{"compound": "fluorosilicate glass (SiOF) with 7% F (modelled as Si36F8O68)", "system": "reaction Si-F + NH3 → Si-NH2 + HF of one molecule with one Si-F bond, lowest found in a search over such bonds", "method": "r²SCAN+rVV10", "remark": "barely checked against measurements; the glass is a bond-switching model; probably about 0.2 eV too low, to judge by coupled cluster on molecules", "E(TS) − E(free molecule) − E(empty glass) [eV]": 0.45}
{"compound": "amorphous Si3N4 with 4.3 NH2 and 4.3 NH per nm²", "system": "reaction N-H* + Ru(tmm)(CO)3 → N-Ru(CO)3(tmm·H)* (Ru(tmm)(CO)3 = tricarbonyl(trimethylenemethane)ruthenium) at a full inhibitor layer of dichlorodimethylsilane (bound by SiMe2Cl2 + H* → SiC2H6Cl* + HCl; 2.6 per nm²), less one molecule per cell,, 1.16 nm² cell", "method": "r²SCAN+rVV10", "remark": "not checked against measurements; from a constrained structure, not a true saddle; its edge-sharing tetrahedra may be unusually reactive; one patch of a glass that a learned potential made; the slab has a lower form; the true top may be higher", "ΔETS (vs. separated reactants) [eV]": 0.60, "barrier height measured from the adsorbed state [eV]": 1.19, "TS energy on the inhibited surface relative to that on the uninhibited surface, each at its best site [eV]": 0.22}
{"compound": "amorphous TiO2 with 4.1 OH per nm²", "system": "reaction O-H* + Ru(tmm)(CO)3 → O-Ru(CO)3(tmm·H)* (Ru(tmm)(CO)3 = tricarbonyl(trimethylenemethane)ruthenium) at a full inhibitor layer of pyridine (bound by pyridine + H* → C5H6N*; 1.4 per nm²), 1.46 nm² cell", "method": "optB88-vdW//r²SCAN+rVV10", "remark": "not checked against measurements; a higher saddle may lie on the way; an unconfirmed saddle; one patch of a glass that a learned potential made; the reference layer relaxed to a lower form", "ΔETS (vs. separated reactants) [eV]": 0.14, "barrier height measured from the adsorbed state [eV]": 1.00, "TS energy on the inhibited surface relative to that on the uninhibited surface, each at its best site [eV]": 0.04}
{"compound": "amorphous Al2O3 with 7.2 OH per nm²", "system": "reaction [C6H5N]H* + HfCl4 → [C6H5N]HfCl3* + HCl at a full inhibitor layer of aniline (bound by aniline + OH* → C6H6N* + H2O; 4.5 per nm²), less one molecule per cell,, 1.11 nm² cell", "method": "ωB97M-V//r²SCAN+rVV10", "remark": "not checked against measurements; one patch of a glass that a learned potential made; the slab has a lower form", "ΔETS (vs. separated reactants) [eV]": -0.07, "barrier height measured from the adsorbed state [eV]": 1.80, "reaction energy from the separated reactants to the adsorbed products [eV]": -0.34, "ΔEr for non-interacting reactants going to non-interacting products [eV]": -0.73}
{"compound": "bare C54-TiSi2(001)", "system": "reaction Hf(NMe2)4 → Hf(NMe2)3* + NMe2* (Hf(NMe2)4 = tetrakis(dimethylamido)hafnium) at a full inhibitor layer of aniline (bound by aniline → C6H6N* + H*; 4.5 per nm²), 1.57 nm² cell", "method": "r²SCAN+rVV10", "remark": "not checked against measurements; from a constrained structure, not a true saddle; other bonds change too; the slab has a lower form", "ΔETS (vs. separated reactants) [eV]": 4.07, "barrier height measured from the adsorbed state [eV]": 4.72, "TS energy on the inhibited surface relative to that on the uninhibited surface, each at its best site [eV]": 6.89}
{"compound": "Cu2O(100) with 5.6 bridging OH/nm² (model of native copper oxide)", "system": "reaction O-[C4H12NSi]* + Ru(EtCp)2 → O-Ru(EtCp)* + [C4H12NSi]EtCp (Ru(EtCp)2 = bis(ethylcyclopentadienyl)ruthenium) at a full inhibitor layer of bis(dimethylamino)dimethylsilane (bound by SiMe2(NMe2)2 + H* → SiC4H12N* + C2H7N; 1.4 per nm²), less one molecule per cell,, simulation cell cross-section 1.43 nm²", "method": "rev-vdW-DF2//r²SCAN+rVV10", "remark": "not checked against measurements; from a constrained structure, not a true saddle", "ΔETS (vs. separated reactants) [eV]": 3.61, "barrier height measured from the adsorbed state [eV]": 4.66}
{"compound": "amorphous HfO2 with 6.7 OH/nm²", "system": "reaction HfCl4 → HfCl3* + Cl* at a full inhibitor layer of trimethoxy(phenyl)silane (bound by SiPh(OMe)3 + H* → SiC8H11O2* + CH4O; 2.5 per nm²), simulation cell cross-section 1.19 nm²", "method": "optB88-vdW//r²SCAN+rVV10", "remark": "not checked against measurements; an unconfirmed saddle; one patch of a glass that a learned potential made", "ΔETS (vs. separated reactants) [eV]": 0.95, "barrier height measured from the adsorbed state [eV]": 1.92, "TS energy on the inhibited surface relative to that on the uninhibited surface, each at its best site [eV]": 2.95}
{"compound": "hydroxylated (-111) surface of monoclinic ZrO2, with 4.5 bridging OH groups per nm²", "system": "reaction O-[C3H9Si]* + Ru(EtCp)2 → O-Ru(EtCp)* + [C3H9Si]EtCp (Ru(EtCp)2 = bis(ethylcyclopentadienyl)ruthenium) at a full inhibitor layer of (dimethylamino)trimethylsilane (bound by SiMe3(NMe2) + H* → SiC3H9* + C2H7N; 3.0 per nm²), simulation cell cross-section 1.33 nm²", "method": "rev-vdW-DF2//r²SCAN+rVV10", "remark": "not checked against measurements; from a constrained structure, not a true saddle", "ΔETS (vs. separated reactants) [eV]": 5.74, "barrier height measured from the adsorbed state [eV]": 6.26}
{"compound": "MgSiO3 with an amorphous structure", "system": "reaction Si-O + H2O → Si-OH + H-O of one molecule with one Si-O bond, one site chosen for a low-lying TS, bond length 1.6 Å, attacked Si neighbors: 4 O, leaving O neighbors: 1 Si + 3 Mg, angles to the bond: 116°, 118°, 139°", "method": "r²SCAN on r²SCAN+rVV10 geometries", "remark": "barely checked against measurements; a learned potential made the glass; other bonds change too; probably about 0.2 eV too low, to judge by coupled cluster on molecules; the search is unsure in glasses with a metal; the attacked bond doesn't fully break; counted from a lower form of the glass", "E(TS) − E(free molecule) − E(empty glass) [eV]": 0.25}
{"compound": "otherwise H-covered 4H-SiC(000-1) with bilayer steps", "system": "reaction NH3(g) → NH2* + H* (dissociative adsorption) at two neighbouring atoms of a step's edge (bare Si and bare Si), 2.62 nm² cell", "method": "ωB97M-V//r²SCAN+rVV10", "remark": "r2SCAN+rVV10 missed its lab check on barriers; a spin crossing wasn't calculated; a structure isn't fully relaxed; its electronic state is in doubt", "relative energy of the transition state (zero = separated reactants) [eV]": -1.47}
{"compound": "porous OSG (SiCOH) with CH3/Si = 2/3 (Si27C18O45H54 cell)", "system": "reaction Si-CH3 + HF → Si-F + CH4 of one molecule with one Si-CH3 bond, site-averaged over 3 representative bonds", "method": "PBE0-D3(BJ) on r²SCAN+rVV10 geometries", "remark": "barely checked against measurements; the glass is a bond-switching model; probably about 0.2 eV too low, to judge by coupled cluster on molecules", "E(TS) − E(free molecule) − E(empty glass) [eV]": 1.60, "barrier to reaction from the molecule's energetically most favourable state beside the bond [eV]": 1.93}
{"compound": "OH-terminated SiO2(101) (α-cristobalite, single silanols, 4.9 OH nm⁻²)", "system": "etch step (*O)3Sn(OH) + HF(g) + H2O(g) → (*O)3SnF + H2O(g) + H2O(g) (HF replacing OH, with H2O as the proton's relay; Sn in place of the reacting Si atom), supercell cross-section 1.63 nm²", "method": "r²SCAN+rVV10", "remark": "this method missed its lab check on barriers; a barrierless path may exist; a higher saddle may lie on the way; the saddle covers only a later part of the step", "transition state energy ETS referenced to the free reactants [eV]": -1.42}
{"compound": "bare W(110)", "system": "reaction Mo(CO)6 → Mo(CO)6* (between the inhibitors) at a full inhibitor layer of butyl(dimethylamino)dimethylsilane (bound by SiMe2(nBu)(NMe2) → SiC8H20N* + ½ H2; 2.0 per nm²), 1.48 nm² cell", "method": "optB88-vdW//r²SCAN+rVV10", "remark": "not checked against measurements; the inhibitors move aside, over an unknown barrier; the top may be a constrained point on the way into the layer", "ΔETS (vs. separated reactants) [eV]": 1.23, "barrier height measured from the adsorbed state [eV]": 1.96}
{"compound": "bare TiN(100)", "system": "reaction MoO2Cl2 → MoO2Cl* + Cl* at a full inhibitor layer of butanal (bound by butanal → C4H7O* + ½ H2; 5.6 per nm²), 1.78 nm² cell", "method": "optB88-vdW//r²SCAN+rVV10", "remark": "not checked against measurements; from a constrained structure, not a true saddle; the top may be a constrained point on the way into the layer", "ΔETS (vs. separated reactants) [eV]": 0.20, "TS energy on the inhibited surface relative to that on the uninhibited surface, each at its best site [eV]": 3.68}
{"compound": "a-MoO3 surface (4.1 OH nm⁻²) representing the native oxide of molybdenum", "system": "reaction [C6H6N]* + HfCl4 → Cl* + [C6H6N]HfCl3 at a full inhibitor layer of aniline (bound by aniline + OH* → C6H6N* + H2O; 2.7 per nm²), simulation cell cross-section 1.46 nm²", "method": "rev-vdW-DF2//r²SCAN+rVV10", "remark": "not checked against measurements; from a constrained structure, not a true saddle; one patch of a glass that a learned potential made; the products lie above the transition state", "ΔETS (vs. separated reactants) [eV]": 0.51}
{"compound": "amorphous HfSiO4", "system": "reaction Hf-O + H2 → Hf-H + H-O of one molecule with one Hf-O bond, at one 2.24 Å bond picked as typical, with the attacked Hf bonded to 6 O, and the leaving O to 1 Si and 2 Hf at angles of 104° and 127° to the bond", "method": "r²SCAN on r²SCAN+rVV10 geometries", "remark": "barely checked against measurements; a learned potential made the glass; probably about 0.2 eV too low, to judge by coupled cluster on molecules; the search is unsure in glasses with a metal; the attacked bond doesn't fully break", "E(TS) − E(free molecule) − E(empty glass) [eV]": 2.21, "barrier to reaction from the molecule's energetically most favourable state beside the bond [eV]": 2.17}
{"compound": "bare Mo(110)", "system": "reaction Mo(cht)(CO)3 → Mo(cht)(CO)2* + CO* (Mo(cht)(CO)3 = tricarbonyl(cycloheptatriene)molybdenum) at a full inhibitor layer of (dimethylamino)trimethylsilane (bound by SiMe3(NMe2) → SiC5H14N* + ½ H2; 2.0 per nm²), less one molecule per cell,, 1.54 nm² cell", "method": "rev-vdW-DF2//r²SCAN+rVV10", "remark": "not checked against measurements; from a constrained structure, not a true saddle", "ΔETS (vs. separated reactants) [eV]": -5.22, "barrier height measured from the adsorbed state [eV]": -0.04, "TS energy on the inhibited surface relative to that on the uninhibited surface, each at its best site [eV]": -0.28}
{"compound": "clean (0001) surface of ruthenium", "system": "reaction [C6H17N2Si]* + RuCp2 → C5H5* + [C6H17N2Si]Ru(C5H5)* (RuCp2 = bis(cyclopentadienyl)ruthenium) at a full inhibitor layer of bis(dimethylamino)dimethylsilane (bound by SiMe2(NMe2)2 → SiC6H17N2* + ½ H2; 1.9 per nm²), less one molecule per cell,, simulation cell cross-section 1.57 nm²", "method": "rev-vdW-DF2//r²SCAN+rVV10", "remark": "not checked against measurements; from a constrained structure, not a true saddle", "ΔETS (vs. separated reactants) [eV]": 0.67, "barrier height measured from the adsorbed state [eV]": 1.58}
{"compound": "amorphous Ta2O5 with 4.7 OH per nm²", "system": "reaction MoCl5 → MoCl4* + Cl* at a full inhibitor layer of butanethiol (bound by BuSH + OH* → C4H9S* + H2O; 3.1 per nm²), 1.27 nm² cell", "method": "r²SCAN+rVV10", "remark": "not checked against measurements; an unconfirmed saddle; one patch of a glass that a learned potential made; other bonds change too; the slab has a lower form", "ΔETS (vs. separated reactants) [eV]": -0.58}
{"compound": "a-SiCN:H with 39 at.% H (modeled as Si36N22C28H54)", "system": "reaction Si-CH3 + CH3OH → Si-OCH3 + CH4 of one molecule with one Si-CH3 bond, at a typical Si–C linkage of 1.87 Å, target Si bonded to 1 N and 3 C, leaving C to 3 H and 1 Si, with Si–C–X angles of 111°, 111° and 112°", "method": "PBE0-D3(BJ) on r²SCAN+rVV10 geometries", "remark": "barely checked against measurements; the glass is a bond-switching model; probably about 0.2 eV too low, to judge by coupled cluster on molecules", "E(TS) − E(free molecule) − E(empty glass) [eV]": 1.95, "barrier to reaction from the molecule's energetically most favourable state beside the bond [eV]": 2.53}
{"compound": "a-WO3 surface (4.1 OH nm⁻²) representing the native oxide of tungsten", "system": "reaction O-[C5H13O2Si]* + Hf(NMe2)4 → O-Hf(NMe2)3* + [C5H13O2Si]NMe2 (Hf(NMe2)4 = tetrakis(dimethylamido)hafnium) at a full inhibitor layer of trimethoxy(propyl)silane (bound by Si(nPr)(OMe)3 + H* → SiC5H13O2* + CH4O; 2.0 per nm²), simulation cell cross-section 1.46 nm²", "method": "HSE06-D3(BJ)//r²SCAN+rVV10", "remark": "not checked against measurements; from a constrained structure, not a true saddle; its electronic state is in doubt; one patch of a glass that a learned potential made", "ΔETS (vs. separated reactants) [eV]": 1.79, "barrier height measured from the adsorbed state [eV]": 2.41}
{"compound": "amorphous hydrogenated silicon nitride (SiN:H) with 20 atomic percent hydrogen (simulation cell Si44N62H26)", "system": "reaction Si-N + H2S → Si-SH + H-N of one molecule with one Si-N bond, N bound to 3 Si is displaced from Si with 1 H and 3 N ligands, at a single representative 1.77 Å bond forming Si–N–Si angles of 106° and 126°", "method": "r²SCAN on r²SCAN+rVV10 geometries", "remark": "barely checked against measurements; the glass is a bond-switching model; other bonds change too; probably about 0.2 eV too low, to judge by coupled cluster on molecules; the highest of 2 saddles; a higher saddle may lie on the way", "E(TS) − E(free molecule) − E(empty glass) [eV]": 2.71, "barrier to reaction from the molecule's energetically most favourable state beside the bond [eV]": 0.97}
{"compound": "wz-CoO(0001) with 5.7 bridging OH nm⁻², as a model of the native oxide on cobalt", "system": "reaction O-H* + Hf(NMe2)4 → O-Hf(NMe2)3* + HNMe2 (Hf(NMe2)4 = tetrakis(dimethylamido)hafnium) at a full inhibitor layer of aniline (bound by aniline + OH* → C6H6N* + H2O; 3.6 per nm²), less one molecule per cell,, simulation cell cross-section 1.40 nm²", "method": "HSE06-D3(BJ)//r²SCAN+rVV10", "remark": "not checked against measurements; the reference layer relaxed to a lower form", "ΔETS (vs. separated reactants) [eV]": 0.15, "barrier height measured from the adsorbed state [eV]": 1.25}
{"compound": "disordered RuO2 layer on Ru(0001), with 3.8 OH per nm² (a model of ruthenium's native oxide)", "system": "reaction O-H* + MoOF4 → O-MoOF3* + HF, 1.57 nm² cell", "method": "optB88-vdW//r²SCAN+rVV10", "remark": "r2SCAN+rVV10 missed its lab check on barriers; its electronic state is in doubt; one patch of a glass that a learned potential made", "ΔETS (vs. separated reactants) [eV]": -0.90}